| Crystal | Symmetry | System | Theory | Remark | Result |
|---|---|---|---|---|---|
| TiSi2 | Cmcm | 0.2 at.% excess Ti | PBEsol + dilute-defect thermodynamics | the same calculation in r2SCAN missed its lab check on diffusion in compounds; a lower path may exist | effective activation energy for Ti vacancy-mediated diffusion along the a axis at 300 °C (formation + migration) 6.58 eV; effective E_a of diffusion by the divacancy mechanism at 300 °C, a direction, sum of formation and migration energies 5.12 eV; effective activation energy for Ti interstitial-mediated diffusion along the a axis at 300 °C (formation + migration) 5.52 eV |
| Al2Ti | No. 65 | Ti content 0.2 at.% above stoichiometry, b axis longer than a | RPBE + dilute-defect thermodynamics | the same calculation in r2SCAN missed its lab check on diffusion in compounds; a lower path may exist | c-axis effective activation energy for diffusion mediated by Ti vacancies at 300 °C, E_f + E_m 4.96 eV; Q_eff for c-axis diffusion via divacancies at 300 °C, E_f + E_m 4.67 eV |